DFT results

Task: estimate the GGA-PBEsol result for cubic F₆SrTi [Fm3̄m] (remark: doubtful).
Answer: average electron effective mass 4.94 m_e

Q: What does AK13 give for monoclinic Cu₂MgSe₃SnTe [Cm]?
A: The average electron effective mass is 0.19 m_e.

Q: What does r2SCAN meta-GGA give for ZnGeAsSb [Cc]?
A: The average electron effective mass is 0.02 m_e.

Task: estimate the r2SCAN+rVV10 result for cubic Ca₄O₁₂PbZr₃ [Im3̄m].
Answer: average electron effective mass 0.37 m_e

Q: What does HISS+SOC give for orthorhombic Au₂PRbS₄ [I222]?
A: The average electron effective mass is 0.54 m_e.

Task: estimate the GGA-PBEsol result for Cs2NiF5 [P4/mmm] (remark: doubtful).
Answer: average electron effective mass 6.40 m_e

Q: What does SOGGA give for orthorhombic CdO₆V₂ [Amm2]?
A: The average electron effective mass is 1.42 m_e.

Task: estimate the GGA-PBEsol result for rhombohedral C₄CaMg₃N₈ [R3̄m].
Answer: average electron effective mass 0.90 m_e

Q: What does mBJ give for tetragonal AgAlSe₄Zn₂ [I4̄2m]?
A: The average electron effective mass is 0.20 m_e.

Task: estimate the GGA-PBEsol result for cubic KNaRbSb [F4̄3m].
Answer: average electron effective mass 0.09 m_e

Q: What does r2SCAN meta-GGA give for rhombohedral In₂LuN₄Sc [R3̄m]?
A: The average electron effective mass is 0.20 m_e.

Task: estimate the r2SCAN meta-GGA result for CsVCl6 [C2/m] (remark: doubtful).
Answer: average electron effective mass 2.54 m_e